Computed values

Within GGA-PBE, AlCd3 in P-6m2 (on the lattice of In3Al) (remark: doubtful) is found to have a density of electronic states g(E) within roughly 0.2 eV on either side of the Fermi level of 0.381 states/eV per atom and a mean Fermi velocity ⟨vF⟩ of 11.23 10⁵ m/s.